First-principles data

Task: estimate the r2SCAN+rVV10 result for ordered MoS0.25Te1.75 (P3m1).
Answer: lowest zone-center optical phonon frequency (negative if imaginary) 16.05 cm⁻¹